Computed values

* K4ZnP2 (R-3m), +3% biaxial strain in the (0001) plane: DFT-PBEsol (remark: doubtful) mean electronic relative permittivity 4.777